{"formula": "Mo-for-Co substitution at the Σ5 (310)[001] STGB of fluorite-structured CoSi2", "case": "boundary loaded with 1.12 solute atoms per nm²", "xc": "DFT (PBEsol)", "remark": "not checked against measurements; a lower structure may exist; a lower, rearranged form isn't counted", "most-stable-site segregation energy, bulk CoSi2 same-site reference, negative when bound [eV]": -2.06}